Simulation summary

alpha-quartz SiO₂ in No. 154, copper interstitial defect, charge +2, spin 1/2, about C1 symmetry, nucleus: O with 2 Si at 1.65 to 1.67 Å and 1 Cu at 2.26 Å, 2.26 Å from the atom with the most spin by DD-PBE0 on HSE06 geometries (remark: the sign means little, as η is near 1) -> CQ(¹⁷O) -4.75 MHz
monoclinic HfO₂, oxygen-site nitrogen paired with hafnium-site magnesium, charge +2, spin 1/2, on the O site with 3 Hf at a mean 2.08 Å, about C1 symmetry, nucleus: O with 1 N at 1.31 Å and 2 Hf at 2.15 to 2.44 Å, 1.31 Å from the atom with the most spin by r2SCAN on HSE06 geometries -> CQ(¹⁷O) -11.5 MHz, atomic spin population (Voronoi partitioning) 0.204 electrons
alpha-Al₂O₃ in No. 167, vacancy on the oxygen sublattice, charge -1, spin 1/2, about C1 symmetry, nucleus: O with 4 Al at 1.81 to 2.02 Å, 4.29 Å from the atom with the most spin by r2SCAN on HSE06 geometries (remark: this charge is never the stable one) -> CQ(¹⁷O) 2.34 MHz, atomic spin population (Voronoi partitioning) 0.059 electrons